DFT results

r2SCAN+SOC gives trigonal Au1 In2 Ni1 (P-3m1, no. 164) a computed E<sub>gap</sub> of 0.00 eV. HSE06 hybrid DFT predicts that RbK3Na2Li2Te4 (Fmm2) has an average distance from Rb to its 9 nearest neighbors of 3.711 Å. DFT (PBEsol) predicts that orthorhombic ordered Zr<sub>0.5</sub>Ti<sub>0.5</sub>NiSi (Amm2, no. 38) has a volume of 14.4 Å3/atom. r2SCAN+D3(BJ) gives monoclinic S2 Se2 V1 Zr1 (P2/m, no. 10) a D(E) averaged from about 0.2 eV below to about 0.2 eV above E<sub>F</sub> of 0.333 states/eV per atom, a spin polarisation near the Fermi level of 72.83 % and a max. atomic spin moment m<sub>s</sub> of 1.331 Bohr magnetons. rev-vdW-DF2 gives a neutral Te vacancy (site 1 of 3) in Hf5Se7Te3 (P3m1) (45-atom cell) a D(E) averaged from about 0.4 eV below to about 0.4 eV above E<sub>F</sub> of 0.303 states/eV per atom. DFT (PBEsol) gives tetragonal As1 Ti1 Zr1 (I4/mmm, no. 139) a D(E) averaged from about 0.2 eV below to about 0.2 eV above E<sub>F</sub> of 0.539 states/eV per atom. r2SCAN meta-GGA predicts that a (010) slab of monoclinic Au1 Ba1 Sb1 Te3 (P2<sub>1</sub>/m, no. 11) (t<sub>film</sub> = 6.7 Å) has a surface formation energy of 0.34 J/m^2. r2SCAN+rVV10 predicts that a neutral N interstitial in Zr5Si2As (Fmmm) (32-atom cell, from the pure elements) has an energy of formation of -2.73 eV. DFT (PBEsol) gives tetragonal ordered CrFe<sub>2</sub>Al<sub>0.5</sub>Ga<sub>0.5</sub> (P-4m2, no. 115) (remark: doubtful) a volume of 11.6 Å3/atom. DFT (PBEsol) predicts that a silver dopant on a zirconium site (6-fold site) in hexagonal ZrO (site fraction 1/18) has a D(E) averaged from about 0.4 eV below to about 0.4 eV above E<sub>F</sub> of 0.251 states/eV per atom. HLE17 predicts that monoclinic Ag2 Be1 Se2 Si1 Te2 (C2, no. 5) has a conduction-band effective mass of 0.20 m0. r2SCAN meta-GGA gives an ultrathin sheet of orthorhombic S1 Si1 (Cmc2<sub>1</sub>, no. 36) (number of layers: 4) (remark: doubtful: the cells may differ in a second way, such as a distortion that only some of them made, so their differences needn't come from the stated change) an ionization energy of 5.05 eV.